Calculated properties

crystal, space group, method, energy of mixing from ZnGa2Se4 and ZnGa2S4 in the R3m structure [meV/atom]
Zn2Ga4Se5S3, Pm, rev-vdW-DF2, 4.298